Simulation summary

1. orthorhombic Rb4AuI3 (Cmmm): r²SCAN (remark: without LO-TO splitting) highest optical phonon frequency at Γ 90 cm⁻¹